## substitutional Sn impurity at a lattice site 2.5 Å beneath the (111) surface of Mo
rev-vdW-DF2 results
remark: this method missed its lab check on pure metals
impurity formation energy E$_{form}$ for Sn in place of Mo, relative to the elemental solids α-Sn and Mo: 1.27 eV
energy of segregation from the corresponding site 5.2 Å deep to this site (negative if favorable): 0.18 eV

## substitutional W impurity at a lattice site 1.2 Å beneath the (110) surface of Rh
RPBE on rescaled rev-vdW-DF2 geometries results
remark: the same calculation in rev-vdW-DF2 missed its lab check on pure metals
ΔE$_{sub}$ (W from W(s), Rh to Rh(s)): -1.24 eV
energy of segregation from the corresponding site 5.2 Å deep to this site (negative if favorable): -0.17 eV

## one Zr atom filling a single Ni vacancy 4.0 Å beneath the Ni/Si-terminated (111) facet of NiSi, shortest axis b, longest axis c
r2SCAN+rVV10 on rescaled rev-vdW-DF2 geometries results
remark: the same calculation in rev-vdW-DF2 missed its lab check on pure metals; metastable, as a structure with a displaced host atom lies lower
formation energy of substitutional Zr on the Ni site, referenced to solid Zr and ferromagnetic solid Ni: 2.19 eV

## I_Si defect in the topmost plane of the Si-terminated (011) surface of IrSi, shortest axis b, longest axis c
RPBE on rescaled rev-vdW-DF2 geometries results
remark: the same calculation in rev-vdW-DF2 missed its lab check on pure metals
substitution energy ΔE$_{sub}$ (I source: HI gas minus 0.5 H$_{2}$, Si sink: solid Si): 0.68 eV

## one Pt atom replacing one Si atom 2.5 Å under the Si-terminated (112) face of MoSi$_{2}$ in its tetragonal form
rev-vdW-DF2 results
remark: this method missed its lab check on pure metals
ΔE$_{sub}$ (Pt from Pt(s), Si to Si(s)): 1.58 eV
energy of segregation from the corresponding site 4.4 Å deep to this site (negative if favorable): -0.54 eV

## W(110) with one top-layer W atom replaced by Br, Br shifts off the site during geometry optimization
rev-vdW-DF2 results
remark: this method missed its lab check on pure metals
substitution energy ΔE$_{sub}$ (Br source: HBr gas minus 0.5 H$_{2}$, W sink: solid W): -0.92 eV
energy of segregation from the corresponding site 4.4 Å deep to this site (negative if favorable): -5.62 eV

## one substitutional ruthenium atom on the titanium sublattice 0.6 Å beneath the Si/Ti-terminated (131) facet of TiSi$_{2}$ in the C54 structure, lattice parameters a < b < c
BEEF-vdW on rescaled rev-vdW-DF2 geometries results
remark: the same calculation in rev-vdW-DF2 missed its lab check on pure metals
ΔE$_{sub}$ (Ru from Ru(s), Ti to Ti(s)): -0.32 eV
energy of segregation from the corresponding site 4.6 Å deep to this site (negative if favorable): -0.55 eV

## Ga in place of one Rh atom 2.3 Å below the Al/Rh-terminated RhAl(110) surface
BEEF-vdW on rescaled rev-vdW-DF2 geometries results
remark: the same calculation in rev-vdW-DF2 missed its lab check on pure metals
formation energy of substitutional Ga at the Rh site relative to GaH$_{3}$(g) − 3/2 H$_{2}$(g) and Rh(s): 0.99 eV
energy of segregation from the corresponding site 4.3 Å deep to this site (negative if favorable): -0.71 eV

## O in place of one N atom 2.4 Å below the N-terminated ε-TaN(10-11) surface
BEEF-vdW on rescaled rev-vdW-DF2 geometries results
remark: the same calculation in rev-vdW-DF2 missed its lab check on pure metals; metastable, as the impurity lies lower away from the site
substitution energy (O taken from gaseous H2O minus H2, N returned to gaseous NH3 minus 3/2 H2): 0.53 eV
energy of segregation from the corresponding site 4.8 Å deep to this site (negative if favorable): 0.00 eV

## Al in place of one Ru atom 2.3 Å below the Ru(10-11) surface
r2SCAN+rVV10 on rescaled rev-vdW-DF2 geometries results
remark: the same calculation in rev-vdW-DF2 missed its lab check on pure metals
ΔE$_{sub}$ (Al from Al(s), Ru to Ru(s)): -0.67 eV
energy of segregation from the corresponding site 4.4 Å deep to this site (negative if favorable): 0.04 eV

## Cu(110) with one top-layer Cu atom replaced by Ag
rev-vdW-DF2 results
remark: this method missed its lab check on pure metals
ΔE$_{sub}$ (Ag from Ag(s), Cu to Cu(s)): -0.17 eV
energy of segregation from the corresponding site 3.7 Å deep to this site (negative if favorable): -0.58 eV

## Ag_Ir substitutional defect in the outermost plane of the stepped Ir(211) facet
r2SCAN+rVV10 on rescaled rev-vdW-DF2 geometries results
remark: the same calculation in rev-vdW-DF2 missed its lab check on pure metals
ΔE$_{sub}$ (Ag from Ag(s), Ir to Ir(s)): -0.43 eV
energy of segregation from the corresponding site 4.6 Å deep to this site (negative if favorable): -2.02 eV

## O substituting for one Si atom at a depth of 4.4 Å in Co/Si-terminated CoSi(100), O shifts off the site during geometry optimization
BEEF-vdW on rescaled rev-vdW-DF2 geometries results
remark: the same calculation in rev-vdW-DF2 missed its lab check on pure metals; the clean slab may be magnetic
incorporation energy of O in place of Si (vs. gaseous H$_{2}$O less H$_{2}$ for O, crystalline Si for the removed atom): 4.13 eV

## one Ta atom filling a single W vacancy 1.2 Å beneath the Si-terminated (112) facet of tetragonal-phase WSi$_{2}$
r2SCAN+rVV10 on rescaled rev-vdW-DF2 geometries results
remark: the same calculation in rev-vdW-DF2 missed its lab check on pure metals
ΔE$_{sub}$ (Ta from Ta(s), W to W(s)): -0.29 eV
energy of segregation from the corresponding site 5.1 Å deep to this site (negative if favorable): -0.25 eV

## As replacing one Si atom at a depth of 3.5 Å in Ni-terminated δ-Ni$_{2}$Si(100), shortest axis b, longest axis c
BEEF-vdW on rescaled rev-vdW-DF2 geometries results
remark: the same calculation in rev-vdW-DF2 missed its lab check on pure metals; the clean slab may be magnetic
formation energy of substitutional As at the Si site relative to AsH$_{3}$(g) − 3/2 H$_{2}$(g) and Si(s): 0.40 eV